Pt-Ni compound Pt₂Ni (space group I4/mmm, #139), (001) facet, 5.5-Å-thick slab by DFT-HSE06 (remark: doubtful: the cells may be in different spin or electronic states, so their differences needn't come from the stated change) → density of electronic states g(E) within roughly 0.2 eV on either side of the Fermi level 0.316 states/eV per atom, spin polarization around the Fermi energy -7.73 %, maximum local spin moment 1.445 μB
YInSe2 (space group R3m), neutral O interstitial, 28-atom cell by DFT-r2SCAN → maximum change in position of a host atom 1.410 Å
Sr-Pt-Zn compound SrPtZn (space group P6̄m2, #187), (112̄0) facet, 4.3-Å-thick slab by DFT-HSE06 → workfunction 2.9 eV
Mn2ZrWO8 (space group Cmmm) by DFT-PBEsol (remark: not the ground state) → lowest zone-center optical phonon frequency (negative if imaginary) 45.53 cm^-1